| Compound | Case | Functional | Remark | Number of contacts from film O to electrode Co, normalized by interface area [per nm²] | Smallest interatomic separation between film-side O and electrode-side Co [Å] | Average length of interfacial contacts between O atoms of the film and Co atoms of the electrode [Å] | Number of contacts from film Hf to electrode Co, normalized by interface area [per nm²] | Smallest interatomic separation between film-side Hf and electrode-side Co [Å] | Average length of interfacial contacts between Hf atoms of the film and Co atoms of the electrode [Å] |
|---|---|---|---|---|---|---|---|---|---|
| ferroelectric Pca2_1 HfO2(111) film sandwiched between Co(0001) electrodes under short-circuit conditions | 6 cation planes thick, hcp Co strained to fit the film, abrupt single-domain model, polarization counted from cubic fluorite, at the interface that the polarization points toward | r²SCAN+rVV10 | not checked against measurements; an electrode reconstructed | 8.9 | 1.95 | 2.05 | 35.7 | 2.71 | 3.19 |